crystal	space group	functional	result
Ti<sub>7</sub>O<sub>13</sub>	P-1	r²SCAN+U	hole effective mass along [010] 1.3 m_e; effective mass of holes at 3° to the bc-plane normal 25 m_e
GaZn<sub>2</sub>CuSc<sub>4</sub>	R-3m	r2SCAN meta-GGA	3d-projected local density of states at the Fermi level per eV per scandium atom 0.98; 3d-projected local density of states at the Fermi level per eV per copper atom 0.16; 3d-projected local density of states at the Fermi level per eV per zinc atom 0.016; 4s-projected local density of states at the Fermi level per eV per gallium atom 0.009; 4p-projected local density of states at the Fermi level per eV per gallium atom 0.23
Ag<sub>3</sub>Pt<sub>4</sub>	Cm	r2SCAN meta-GGA	shortest Pt–Pt distance 2.77 Å; shortest Pt–Ag distance 2.78 Å; shortest Ag–Ag distance 2.79 Å
Pt2Mo-type VNi2	Immm	r2SCAN meta-GGA	reflectance at 450 nm 68 %; reflectance at 550 nm 64 %; reflectance at 633 nm 59 %; reflectance at 650 nm 59 %